{"compound": "CaLaZn2As2", "space_group": "P-3m1", "method": "HSE06 hybrid DFT", "remark": "doubtful: it includes the strain energy of another functional's geometry", "heat of formation [eV atom⁻¹]": -0.8}